Calculated properties

At the DFT-HSE06 level, Sn2InAg4Sb [I4/mmm] shows a computed band gap of 0.00 eV. At the TM level, HfNbS4 [C2/m] (remark: doubtful: it includes the strain energy of another functional's geometry) shows a formation energy of -1.36 eV per atom. According to SCAN+rVV10, CrCa3N3 [Cmcm] has a net magnetic moment of 0.14 μB per atom. According to PBE+U, Cr4YCa3O12 [Pm] has a largest spin moment on one atom of 2.570 μB. According to DFT-PBEsol, InHg2RbTe4 [I222] has a bulk modulus of 15 GPa. At the DFT-HSE06 level, MnLiNa2H6 [P-3m1] shows a largest spin moment on one atom of 1.698 μB. According to DFT-r2SCAN, Ga5InFe2Sc8 [I4/mmm] has a lattice constant a of 4.593 Å, a lattice constant c of 27.50 Å, a density of 5.352 g/cm³ and a mean distance to the nearest neighbour of 2.836 Å. At the DFT-r2SCAN level, AgCo6Ni [P4/mmm] (external pressure of 9 GPa) shows a density of states within about 0.2 eV of the Fermi level of 0.739 states/eV per atom, a spin polarisation near the Fermi level of -66.10 % and a largest spin moment on one atom of 1.986 μB. At the DFT-PBEsol level, Ti2LaKO6 [C2/m] shows a formation energy of -3.09 eV per atom. According to WC, NiPt4RuSi4 [Amm2] has a density of states within about 0.2 eV of the Fermi level of 0.481 states/eV per atom. At the PET-OMAD-S (machine-learned potential) level, CaCdZnSe3 [Imm2] (remark: without LO-TO splitting) shows a highest zone-center phonon frequency of 253 cm⁻¹. According to DFT-PBEsol, AgH2OCl [Pmma] ((001) plane strained biaxially by +2%, remaining dimensions unchanged) has a median energy of the optical transitions of 8.027 eV, an energy relative to the unstrained cell of 1.938 meV/atom and a mean in-plane stress, positive in tension of 1.479 GPa.